Computed values

Formula	Space group	Case	Method	Remark	Magnetic moment [μB per atom]
Mn2Mo3Pt2Ni3	P4/mmm	+2% biaxial strain in the (110) plane	DFT (PBEsol)	doubtful: a reported test of magnetic order or of stability may not show what is said of it	0.77
FeCoPt	P6<sub>3</sub>/mmc, no. 194	pressurized to 1.5 GPa	PBEsol+SOC	-	1.60
WCo<sub>3</sub>CuAl<sub>3</sub>	P4mm, no. 99	-	r²SCAN+rVV10	-	0.56
Co<sub>4</sub>Si	I4/m, no. 87	ferromagnetic (001) sheets with alternating magnetization	r2SCAN meta-GGA	-	0.00
InMgTiCl<sub>6</sub>	P312, no. 149	-	PBEsol0	-	0.11
Cr2MoAg12	I4/m	-	r2SCAN meta-GGA	-	0.79
BaFeSeO6	C2	spins parallel	DFT (PBEsol)	-	0.22
LaMnNP	P4/nmm	-	N12-SX	-	0.46
U<sub>2</sub>Ni<sub>3</sub>Al	P6<sub>3</sub>/mmc, no. 194	-	optB86b-vdW	-	0.35
CoCu	P-3m1, no. 164	pressurized to 5 GPa	DFT (PBEsol)	-	0.78
EuFCl	P4/nmm, no. 129	-	PBEsol+SOC	-	2.32
CoAl<sub>2</sub>SeO<sub>8</sub>	Cmmm, no. 65	-	r2SCAN meta-GGA	-	0.08